Calculated properties

At the r2SCAN+rVV10 level, BiInTe(10-13) surface (space group P-3m1) shows a surface energy of 0.53 J/m2. According to DFT (r2SCAN), Ta₄Nb₂W₃ (space group I4/mmm) has a net magnetic moment of 0.00 μB/atom. According to band alignment (HSE06, as a correction to r2SCAN+rVV10), HgGa₄As₄S(11-20) surface (space group R3m) has a margin for making hydrogen at pH 7 by HSE06 of -0.25 eV, a margin for making oxygen at pH 7 by HSE06 of 0.17 eV and a limiting margin for splitting neutral water by HSE06 at the most stable face of -0.25 eV. According to the study of doping limits (r2SCAN+rVV10, against HSE06's band edges), GaAl₃Sb₄ (space group P-43m) has a n-type doping limit below the conduction-band bottom of -0.39 eV, a p-type doping limit above the valence-band top of -0.55 eV and a lower doping limit of -0.55 eV.